Formula; Space group; System; Theory; Result
Cu₁₅InAl₁₆Te₁₆S₁₆; P1; no spin; B3LYP; calculated density 4.33 g/cm3
LiHg₂GaTe₄; I4̄; neutral mercury vacancy, Hg-rich; r²SCAN+rVV10; E_form 1.77 eV